compound & symmetry & system & theory & remark & net magnetization [μ_B/atom] \\
\hline
barium iridium platinum oxide (BaIrPtO$_6$) & P312, #149 & - & r2SCAN+rVV10 & - & 0.33 \\
Mn2Fe2PdNi3 & C2/m & - & r²SCAN & - & 0.00 \\
cobalt platinum nitride (Co$_3$PtN) & P$\bar{4}$m2, #115 & - & mBEEF & not the ground state & 0.00 \\
sodium manganese fluoride (Na$_2$MnF$_6$) & P$\bar{3}$1m, #162 & spins alternating (10-10) planes & HSE06 & - & 0.00 \\
indium cadmium titanium chloride (InCdTiCl$_6$) & P312, #149 & - & PBEsol+U+SOC & - & 0.11 \\
intermetallic Fe$_2$Pt$_3$Pd$_7$ & C2/m, #12 & on the lattice of Fe2Pt3Ni7 & r²SCAN & - & 0.78 \\
C5H13Cl3N2Mn & P21 & - & DD-r2SCANH & - & 0.21 \\
CaMn2Sb2 & P-3m1 & on the lattice of CaMn2Bi2 & N12 & doubtful: it relaxed to a cell whose proportions differ from the given one's by over 8% & 1.13 \\
intermetallic HfMnRhFe & F$\bar{4}$3m, #216 & - & r2SCAN+SOC & - & 1.35 \\
PrPtPdIn & P63mc & - & MS-PBEl & - & 0.56 \\
intermetallic MnPt$_4$Ni$_5$ & P4/m, #83 & - & PBEsol+SOC & doubtful & 0.65 \\
AsNi2GaO6 & R3 & - & HSE06 & - & 0.00 \\